Q: What does r²SCAN+rVV10 give for cadmium silicon diphosphide chalcopyrite?
A: The ρ is 3.99 g/cm³, the E_hull (compound itself excluded from the hull) is -121 meV/atom and the cohesive energy per atom is 3.59 eV/atom.
In the lab, it shows a density of 4 g/cm³ (chalcopyrite).